First-principles data

r²SCAN+rVV10 predicts that a (11-20)-oriented 1T-FeCl2 surface [P-3m1] has a surface energy per unit area of 0.35 J/m^2.
r²SCAN+rVV10 gives the (102) surface of Cu2HgSnTe4 [I-42m] a surface energy per unit area of 0.47 J/m^2.
r²SCAN+rVV10 predicts that the (100) surface plane of palladium telluride (Pd3Te2) [Cmcm] has a surface energy per unit area of 0.84 J/m^2.
r²SCAN+rVV10 predicts that the (011) surface plane of Sr2SnBi2 intermetallic [Immm] has a surface energy per unit area of 0.57 J/m^2.
r²SCAN gives a (110)-oriented Zn2SiO5 surface [Imm2] a surface energy per unit area of 1.06 J/m^2.
r²SCAN+U gives a (010)-oriented Ni5GeO4(BO3)2 surface [Pnma] (remark: may be polar) a surface energy per unit area of 1.59 J/m^2.
r²SCAN+rVV10 gives a (10-11)-oriented hexagonal Sm(OH)3 surface a surface energy per unit area of 0.69 J/m^2.
r²SCAN gives a (10-1)-oriented double perovskite Ca2AlNbO6 surface a surface energy per unit area of 1.52 J/m^2.